Computed values

r2SCAN gives C1 Gd4 N2 O1 [No. 166] (remark: the magnetic order is undecided) a magnetic moment per atom of 0.0 Bohr magnetons per atom.

r2SCAN gives Fe2 Lu3 Si3 [No. 63] a magnetic moment per atom of 0.0 Bohr magnetons per atom.

r2SCAN gives ilmenite-type AgSbO3 a magnetic moment per atom of 0.0 Bohr magnetons per atom.

PBE gives Al2 Ba1 S4 [No. 66] a magnetic moment per atom of 0.0 Bohr magnetons per atom.